[r2SCAN+rVV10] Co2PtSe6 (C2/m, monoclinic): net magnetic moment = 0.00 μB per atom
[r²SCAN] Cs2LiGaF6 (P-3m1): gap slope with pressure = 171 meV/GPa, calculated gap slope with log volume = -4.90 eV, calculated least direct gap slope with log volume = -4.96 eV, hydrostatic bulk modulus = 28.7 GPa
[r²SCAN] Ag2Ca3O14Si4 (C2/c, monoclinic): volume = 12.5 Å³ per atom
[r2SCAN+U] Li5O6Pu (C2/m, monoclinic): nearest neighbours (Pu–O) = 1.96 Å, nearest neighbours (Li–O) = 2.09 Å